[DFT (LDA)] zinc-blende Si0.5Ge0.5(110) surface, film thickness: 15.7 Å, termination: H: electron affinity = 3.39 eV
[RPBE] TiSiC2(11-20) surface (P6_3mc), thickness t = 8.0 Å: electron affinity = 2.98 eV
[DFT (r2SCAN)] antifluorite potassium selenide(111) surface, thickness t = 17.2 Å: electron affinity = 0.85 eV
[HSEsol] CsCl-type CsH (Pm-3m), (110) surface, 10.9 Å film: electron affinity = 0.76 eV